First-principles data

Sn6Se2Te3S [C2]; DFT-PBEsol (remark: doubtful: the cell and its end members may not have kept one structure); energy of mixing ΔE_mix (reference states: Sn3SeTe2 and Sn3SeS2, both in space group Immm) 12.47 meV atom⁻¹